## MoGa in Cmcm
PBEsol results
remark: without LO-TO splitting
maximum zone-center phonon frequency (no LO-TO splitting): 269 1/cm

## t-HfO2, (110) biaxial strain, ε_∥ = +3%, ε_⊥ = 0
PBEsol results
computed minimum vertical band gap: 4.605 eV
experiment: unstrained HfO2 (phase not stated): smallest direct gap 5.9 eV

## Fe4Zn3GaAl4 in Imm2
PBEsol results
average volume per atom: 12.4 Å³ per atom

## ScInAl2N4 in P2/m, +2% biaxial strain in the (001) plane
r2SCAN results
average volume per atom: 10.5 Å³ per atom

## omega-Zr in P6/mmm
SevenNet-0 (machine-learned potential) results
lowest zone-centre optic mode frequency (negative when imaginary): -46.58 1/cm

## CoPt3Ni4 in P4/mmm
WC results
DOS within ~0.2 eV of E_F: 1.391 states/eV per atom
spin polarisation of the electronic states near the Fermi level: -58.57 %
maximum local spin moment: 1.893 μ_B

## NaCaLuH6 in P-6, biaxially strained by -0.5% in the (0001) plane
PET-OMat-S (machine-learned potential) results
E_strain: 0.193 meV per atom
⟨σ_∥⟩ (tension positive): -0.568 GPa

## HfMo3C2N2 in P3m1
LDA results
remark: doubtful: it includes the strain energy of another functional's geometry
formation energy from the elements: -0.57 eV atom⁻¹

## Ag5Sn in R32, +1.2% biaxial strain in the (10-10) plane
r2SCAN results
average volume per atom: 18.4 Å³ per atom

## AlBNP in Pmc21
r2SCAN results
computed band-gap energy: 1.10 eV

## MgPd2In in Fm-3m
HSE06 results
lowest zone-centre optic mode frequency (negative when imaginary): 103.8 1/cm

## Sc5SbBi4 in Immm
HSE06 results
computed band-gap energy: 0.00 eV